{"formula": "hafnon (hafnium orthosilicate)", "case": "hydrogen in an interstitial position (H_i)", "xc": "DD-RSH-CAM", "remark": "a lower state may be missing; this method missed its lab check", "most positive stable charge state [e]": 1, "q_min (lowest stable charge state) [e]": -1}
{"formula": "otherwise H-covered Si(001)-2×1, with one Ge atom in the nearest like top site that isn't bonded to the site", "case": "reaction SiH2Cl2(g) → SiH2Cl* + Cl* (dissociative adsorption) at the two atoms of one dimer (bare Si and bare Si), 2.36 nm² cell", "xc": "HSE06-D3(BJ)//r2SCAN+rVV10", "remark": "not checked against measurements", "E_ads of the unreacted molecule (negative = bound) [eV]": -0.54, "energy of the product relative to the separated reactants [eV]": -2.51}
{"formula": "amorphous multicomponent oxide with In, Ga and Zn cations in a mole ratio of 4:2:3", "case": "In atom (neighbours O at 2.07, 2.08, 2.10 and 2.13 Å; nearest metal Ga at 3.12 Å; 2.49 Å from the defect) at interstitial H (charge +1; as a hydroxyl; nearest metals Zn at 2.4 Å, In at 2.5 Å, Zn at 2.5 Å, In at 2.6 Å and In at 2.6 Å)", "xc": "r2SCAN ΔSCF", "remark": "not checked against measurements; a learned potential made the glass; without the cell's charged background, about 0.2 eV higher per unit of positive charge", "In 3d core-level binding energy shift relative to the In average in the defect-free film [eV]": 0.37}
{"formula": "TaNI2 adsorbed on the N-terminated (10-11) surface of ε-TaN", "xc": "rev-vdW-DF2", "remark": "this method missed its lab check; some starts fell apart, so it may be short-lived", "formation energy w.r.t. Ta(s) + HI(g) + NH3(g) + H2(g) [eV]": -5.54}
{"formula": "freestanding (110)-oriented film of rocksalt MgO (Fm-3m, 10 cation layers thick)", "case": "at +2% biaxial strain, bare", "xc": "r2SCAN+rVV10", "remark": "not checked against measurements; the k-mesh can miss a band edge", "electron affinity (EA) based on the bulk conduction band edge, averaged over the top and bottom surfaces [eV]": 0.42}
{"formula": "hydroxylated (-111) surface of monoclinic ZrO2 with 2.3 terminal OH/nm², 2.3 bridging OH/nm² and 2.3 H2O/nm²", "case": "band of the rock of OH2 bonded to Zr (mixed with the wag of OH2 bonded to Zr; bend of OH bonded to two Zr; one mode per cell), 1.3 nm² cell", "xc": "DFT (PBEsol)", "remark": "not checked against measurements; rough, from few k-points", "IR band intensity per simulation cell (sum over both field directions parallel to the surface) [km/mol]": 210}
{"formula": "the gas-phase insertion SiHCl3 + SiH2 → SiH3SiCl3", "xc": "transition-state theory with Eckart tunneling on ωB97M-V//ωB97X-D3(BJ)", "remark": "this method missed its lab check on rates; part of the path wasn't followed, so the barrier may be higher; overstated, as the saddle lies below the reactants; may be far slower at low pressure", "log10 of the per-collision reaction probability at 100 °C in the high-pressure limit": -1.9, "log10 of the per-collision reaction probability at 200 °C in the high-pressure limit": -2.3, "log10 of the per-collision reaction probability at 300 °C in the high-pressure limit": -2.6, "log10 of the per-collision reaction probability at 400 °C in the high-pressure limit": -2.8}
{"formula": "oxygen in fcc copper at the (111)/(-1-15)[1-10] asymmetric tilt boundary (Σ = 9)", "case": "one solute atom per 1.00 nm²", "xc": "DFT (PBEsol)", "remark": "only its sign in r2SCAN was checked against measurements", "Rice-Wang strengthening energy per solute atom (positive = strengthening, negative = embrittling), solute left at its as-cleaved site [eV]": -1.32}
{"formula": "scission of surface-bound CH3CO into surface-bound CH3 and CO on Ru(0001) predosed with O to 13.8 atoms/nm²", "case": "1.02 nm² cell", "xc": "optB88-vdW//rev-vdW-DF2", "remark": "the same calculation in rev-vdW-DF2 missed its lab check on clean surfaces' barriers; the layer rearranges into a higher form than its reference, and a lower one may exist", "forward activation barrier from the adsorbed reactant [eV]": 1.24, "activation energy of the reverse reaction from the separately adsorbed products [eV]": 0.70, "transition-state destabilisation relative to the clean surface, both energies referenced to the gas (positive = less stable) [eV]": 1.66}
{"formula": "gaseous Ni(acac)2", "case": "name: bis(acetylacetonato)nickel", "xc": "ωB97M-V//ωB97X-D3(BJ)", "Ni 3d character of the added electron's orbital in the geometry-optimised anion [%]": 85, "Ni 4s character of the added electron's orbital in the geometry-optimised anion [%]": 12, "root-mean-square (RMS) radius of the orbital occupied by the extra electron in the geometry-optimized anion [angstrom]": 1.0}
{"formula": "the reaction MoOBr2* → MoOBr* + Br* on Si-terminated tetragonal MoSi2(112)", "xc": "rev-vdW-DF2", "remark": "this method puts whole depositions too far uphill", "ΔEr (each adsorbed species calculated separately) [eV]": -0.60}
{"formula": "gas-phase dissociation AlMe2(NHtBu)⁺ → AlMe2⁺ + NHtBu", "xc": "ωB97M-V//ωB97X-D3(BJ)", "remark": "not checked against measurements", "dissociation energy D_0 [eV]": 2.52}
{"formula": "β-Si3N4(0001) with 6.0 NH2 and 6.0 NH per nm²", "case": "band of the symmetric N-H stretch of hydrogen-bonded NH2 bonded to two Si (one mode per cell) at the reacting site after the step N-MoCl4* + NH3 → N-MoCl3(NH2)* + HCl (earlier: MoCl5 binds at N-H and loses Cl as HCl; one surface proton had also moved), 1.5 nm² cell", "xc": "DFT (PBEsol)", "remark": "the product may have lower forms", "mean length of the bonds involved in the stretch [angstrom]": 1.071}
{"formula": "gaseous Ru(OH)3", "case": "name: trihydroxoruthenium", "xc": "r2SCAN-D4//ωB97X-D3(BJ)", "E_elec(S = 3/2) − E_elec(S = 1/2) [eV]": 0.36}
{"formula": "B-tantalum(V) oxide", "sg": "C2/c, #15", "case": "ruthenium at the tantalum position (Ru_Ta)", "xc": "G0W0@r2SCAN + r2SCAN relaxation energies", "remark": "less sure for a partly filled d or f shell; a charge may not be stable; the host's gap is unsure; not converged with the cell's size; not checked against measurements", "(3+/2+) defect level above the top of the valence band [eV]": 0.69}
{"formula": "In2O3 in the amorphous state", "case": "O atom (bonded to 3 In at 2.08 to 2.10 Å), defect-free, quenched sample 4", "xc": "HSE06 on r2SCAN geometries", "remark": "such values missed their lab check; a learned potential made the glass", "C_Q (e²qQ/h) of ¹⁷O [MHz]": 4.64}